First-principles data

Formula, Space group, System, Theory, Result
diphosphorus trisulfide, "P21/c, no. 14", temperature: 300, r²SCAN+rVV10, "largest principal value of the lattice thermal conductivity tensor at 300 K from r²SCAN with van der Waals interactions 9.6 W/m-K; r2SCAN-BTE orientationally averaged lattice thermal conductivity at 300 K in the isotopically pure limit 4.87 W/m-K; four-phonon contribution to the total scattering rate of heat-carrying phonons at 300 K (BTE, r2SCAN) 9.0 %; Λ50 at 300 K (phonon BTE, r2SCAN) 15.3 nm; r2SCAN-BTE κl ∥ a at 300 K 3.94 W/m-K; lattice contribution to the thermal conductivity along b at 300 K (Boltzmann transport, r2SCAN meta-GGA) 1.00 W/m-K"
TaNbSiTe4, "P21, no. 4", -, r²SCAN+rVV10, largest principal value of the lattice thermal conductivity tensor at 300 K from r²SCAN with van der Waals interactions 17.8 W/m-K
LaHBr2, "R3m, no. 160", temperature: 300, r²SCAN+rVV10, "largest principal value of the lattice thermal conductivity tensor at 300 K from r²SCAN with van der Waals interactions 9.1 W/m-K; r2SCAN-BTE orientationally averaged lattice thermal conductivity at 300 K in the isotopically pure limit 6.61 W/m-K; four-phonon contribution to the total scattering rate of heat-carrying phonons at 300 K (BTE, r2SCAN) 10.0 %; Λ50 at 300 K (phonon BTE, r2SCAN) 37.5 nm; r2SCAN-BTE κl ∥ a at 300 K 9.11 W/m-K; lattice contribution to the thermal conductivity along b at 300 K (Boltzmann transport, r2SCAN meta-GGA) 9.11 W/m-K"
MgSi2P2Cl2, R-3m, temperature: 300, r²SCAN+rVV10, "largest principal value of the lattice thermal conductivity tensor at 300 K from r²SCAN with van der Waals interactions 42.5 W/m-K; r2SCAN-BTE orientationally averaged lattice thermal conductivity at 300 K in the isotopically pure limit 29.55 W/m-K; Λ50 at 300 K (phonon BTE, r2SCAN) 99.2 nm; r2SCAN-BTE κl ∥ a at 300 K 42.55 W/m-K; lattice contribution to the thermal conductivity along b at 300 K (Boltzmann transport, r2SCAN meta-GGA) 42.55 W/m-K; c-axis κ_lat at 300 K from first-principles Boltzmann transport (r²SCAN) 1.23 W/m-K"
silicon monosulfide, "Cmc21, no. 36", -, r²SCAN+D4, largest principal value of the lattice thermal conductivity tensor at 300 K from r²SCAN with van der Waals interactions 16.3 W/m-K
Al2WSiON4, "P63mc, no. 186", -, r²SCAN+rVV10, largest principal value of the lattice thermal conductivity tensor at 300 K from r²SCAN with van der Waals interactions 191.6 W/m-K
MoSeS, P-6m2, temperature: 300, r²SCAN+D4, "largest principal value of the lattice thermal conductivity tensor at 300 K from r²SCAN with van der Waals interactions 69.4 W/m-K; r2SCAN-BTE orientationally averaged lattice thermal conductivity at 300 K in the isotopically pure limit 53.42 W/m-K; four-phonon contribution to the total scattering rate of heat-carrying phonons at 300 K (BTE, r2SCAN) 2.0 %; Λ50 at 300 K (phonon BTE, r2SCAN) 143.4 nm; r2SCAN-BTE κl ∥ a at 300 K 69.41 W/m-K; lattice contribution to the thermal conductivity along b at 300 K (Boltzmann transport, r2SCAN meta-GGA) 69.41 W/m-K"